formula & symmetry & case & theory & remark & result \\
\hline
CdBaS$_{2}$ & Pnma, no. 62 & Au on the Cd site (Au$_{\mathrm{Cd}}$), 1 in 8 & HSE & - & theoretical largest gap near E$_{F}$ 2.211 eV; theoretical occupied-unoccupied gap 0.000 eV \\
SnAlTi$_{4}$C$_{2}$ & P-6m2, no. 187 & - & GGA-PBEsol & - & volume per atom 14 Å^3/atom \\
AuRuTa & I4mm, no. 107 & (110) slab, 11.7 Å film & r²SCAN & - & surface energy γ 2.1 J/m² \\
CuIrSc$_{2}$ & P4/mmm, no. 123 & neutral Sc-on-Ir antisite (Sc$_{\mathrm{Ir}}$), 32-atom cell & r²SCAN & - & N(E) within ~0.4 eV of E$_{F}$ 0.636 states/eV per atom \\
Co$_{2}$MnTi & P4/mmm, no. 123 & - & MS-PBEl & doubtful & N(E) within ~0.4 eV of E$_{F}$ 0.334 states/eV per atom; spin polarization near E$_{F}$ 48.42 %; max. atomic spin moment m$_{s}$ 3.356 μB \\
Au$_{4}$MnHf & P4/mmm, no. 123 & - & GGA-PBEsol & - & min. optical phonon freq. at Γ (imag. as negative) 58.12 cm^-1 \\
MnCr2GeSe6 & R3 & neutral Cr interstitial, 30-atom cell & r2SCAN+rVV10 & - & N(E) within ~0.4 eV of E$_{F}$ 0.266 states/eV per atom; spin polarization near E$_{F}$ 54.29 %; net spin magnetisation per cell 33.76 μB; max. atomic spin moment m$_{s}$ 4.296 μB \\
Ga$_{3}$Rh$_{2}$Sr$_{2}$ & C2/m, no. 12 & Cu on the Rh site (Cu$_{\mathrm{Rh}}$), 1 in 8 & HSE & - & substitution energy E$_{sub}$ 1.3 eV \\
CoRh$_{4}$ & C2/m, no. 12 & (001) slab, 5.6 Å film & SOGGA & doubtful & workfunction 4.9 eV \\
SnPt$_{2}$ & I4/mmm, no. 139 & (100) slab, 5.9 Å film & GGA-PBEsol & - & workfunction 5.0 eV \\
PdCeP & P6$_{3}$/mmc, no. 194 & (11-20) slab, 6.2 Å film & PET-OMat-S (machine-learned potential) & - & surface energy γ 1.1 J/m² \\
SrPo & Fm-3m & (001) surface, 13.5 Å film & HSE & - & CBM depth below vacuum 2.4 eV \\